formula  symmetry  case  functional  remark  result
gallium antimonide-I  -  neutral interstitial hydrogen, 32-atom simulation cell  r2SCAN meta-GGA  doubtful  net spin moment of the cell 0.004 μB; largest spin moment on one atom 0.001 μB
Cs1 Sb2 Tl1 Zn2  #164  neutral zinc-on-antimony antisite, 24-atom simulation cell  WC  doubtful: the moment doesn't fit the electron count, so bands are partly filled on this k-mesh  net spin moment of the cell 0.842 μB; largest spin moment on one atom 0.065 μB
hexagonal lithium peroxide  #194  arsenic incorporated on the oxygen sublattice, x_As = 25%  DFT (PBEsol)  doubtful: the moment doesn't fit the electron count, so bands are partly filled on this k-mesh  net spin moment of the cell 0.655 μB; largest spin moment on one atom 0.343 μB
GdInO3  P63cm  F substituting for O (site 4 of 4), 1 in 18  r2SCAN meta-GGA  doubtful  net spin moment of the cell 41.94 μB; largest spin moment on one atom 6.927 μB
yttrium orthoaluminate perovskite  -  zinc incorporated on the aluminum sublattice, 1 out of 8  r2SCAN+D3(BJ)-ATM  -  net spin moment of the cell 1 μB; largest spin moment on one atom 0.165 μB
Ca1 Mg2 S3  #164  neutral interstitial copper, 24-atom simulation cell  r2SCAN meta-GGA  doubtful  net spin moment of the cell 0.434 μB; largest spin moment on one atom 0.036 μB
Bi1 Mn1 Nb1 O5  #1  antimony incorporated on the bismuth sublattice, 1 out of 4  r2SCAN+rVV10  -  net spin moment of the cell 0.000 μB; largest spin moment on one atom 4.299 μB
K2P3  Fddd  neutral K vacancy (10-fold site), 40-atom cell  TASK  -  net spin moment of the cell 1 μB; largest spin moment on one atom 0.087 μB
H6 Li1 Na2 Rh1  #164  calcium incorporated on the sodium sublattice, 1 out of 6  r2SCAN+rVV10  doubtful  net spin moment of the cell 0.000 μB; largest spin moment on one atom 0.000 μB
Fe1 Li1 O6 Sn2  #15  cadmium incorporated on the iron sublattice, 1 out of 4  r2SCAN meta-GGA  not the ground state  net spin moment of the cell 14 μB; largest spin moment on one atom 3.946 μB
O7 Sc2 V2  #12  sulfur incorporated on the oxygen sublattice (2-fold site), x_S = 7.14%  r2SCAN meta-GGA  -  net spin moment of the cell 4 μB; largest spin moment on one atom 0.826 μB
C1 Ge2 Sn1  #187  neutral tin-site vacancy, 32-atom simulation cell  GAM  doubtful: the moment doesn't fit the electron count, so bands are partly filled on this k-mesh  net spin moment of the cell 1.062 μB; largest spin moment on one atom 0.165 μB
C2NH8Br  #11  selenium incorporated on the bromine sublattice, 1 out of 4  MVS  -  net spin moment of the cell 1.002 μB; largest spin moment on one atom 0.527 μB
In6P4AsSb  P3m1  Si substituting for As, 1 in 4  HSE06 hybrid DFT  doubtful  net spin moment of the cell 0.000 μB; largest spin moment on one atom 0.000 μB
In2 Mn1 O8 Te1  #65  magnesium incorporated on the indium sublattice, 1 out of 4  BEEF-vdW  -  net spin moment of the cell 5 μB; largest spin moment on one atom 2.682 μB
Al1 Cr1 Hf1 Ru1  #216  titanium incorporated on the chromium sublattice, 1 out of 8  r2SCAN meta-GGA  -  net spin moment of the cell 22 μB; largest spin moment on one atom 3.291 μB
montroydite (mercury(II) oxide)  #62  gold incorporated on the mercury sublattice, 1 out of 16  rev-vdW-DF2  -  net spin moment of the cell 0.997 μB; largest spin moment on one atom 0.380 μB
Ag3 Cu1 F8  #166  neutral interstitial silver, 24-atom simulation cell  MS-B86bl  doubtful: the run may have ended in a false, metastable or unconverged electronic or spin state  net spin moment of the cell 0.002 μB; largest spin moment on one atom 0.066 μB
Ba2 La1 O6 Ru1  #148  yttrium incorporated on the lanthanum sublattice, 1 out of 4  optPBE-vdW  not the ground state; doubtful: the moment doesn't fit the electron count, so bands are partly filled on this k-mesh  net spin moment of the cell 8.754 μB; largest spin moment on one atom 1.849 μB
Ag1 In1 Te4 Zn2  #121  lead incorporated on the indium sublattice, 1 out of 4  r2SCAN+rVV10  doubtful  net spin moment of the cell 0.491 μB; largest spin moment on one atom 0.060 μB
hafnium pentatelluride  #63  vanadium incorporated on the hafnium sublattice, 1 out of 6  r2SCANh  doubtful: the k-mesh, or the interpolation on it, may be too coarse  net spin moment of the cell 3 μB
Ag2Ga2S3Te  C2  As substituting for S (site 1 of 2), 1 in 12  DFT (PBEsol)  doubtful  net spin moment of the cell 0.221 μB; largest spin moment on one atom 0.053 μB
Sr2Sb2O7  Imma  N substituting for O (site 2 of 3), 1 in 28  r2SCAN meta-GGA  -  net spin moment of the cell 1 μB; largest spin moment on one atom 0.720 μB
Mg1 O4 Zn3  #12  nickel incorporated on the zinc sublattice (site 2 of 2), x_Ni = 16.7%  DFT-LDA  -  net spin moment of the cell 2.016 μB; largest spin moment on one atom 1.550 μB
La1 O12 Sc4 Y3  #6  lead incorporated on the scandium sublattice (site 2 of 2), 1 out of 8  r2SCAN+rVV10  -  net spin moment of the cell 1 μB; largest spin moment on one atom 0.206 μB
orthorhombic BTO  -  lutetium incorporated on the barium sublattice, x_Lu = 25%  DFT (PBEsol)  doubtful  net spin moment of the cell 0.444 μB; largest spin moment on one atom 0.090 μB
y-yttrium pyrosilicate  -  gallium incorporated on the silicon sublattice (site 1 of 2), 1 out of 8  r2SCAN meta-GGA  -  net spin moment of the cell 1 μB; largest spin moment on one atom 0.146 μB
Br1 I1 Nb1 Se2  #2  tellurium incorporated on the iodine sublattice, 1 out of 6  MN15-L  -  net spin moment of the cell 1 μB; largest spin moment on one atom 0.472 μB
skippenite (Bi2Se2Te)  -  molybdenum incorporated on the bismuth sublattice, 1 out of 14  r2SCAN meta-GGA  -  net spin moment of the cell 3 μB; largest spin moment on one atom 2.458 μB
titanite-type CaGe2O5  #15  potassium incorporated on the calcium sublattice, 1 out of 4  AM05+U  -  net spin moment of the cell 0.999 μB; largest spin moment on one atom 0.550 μB
Ba2 Ga1 Nb1 O6  #123  fluorine incorporated on the oxygen sublattice (next to 1 Ga and 1 Nb), 1 out of 24  DFT (PBEsol)  doubtful  net spin moment of the cell 0.111 μB; largest spin moment on one atom 0.013 μB
Ga3AlB4N8  Cm  neutral Ga vacancy (site 1 of 2), 32-atom cell  r2SCAN+rVV10  -  net spin moment of the cell 3 μB; largest spin moment on one atom 0.538 μB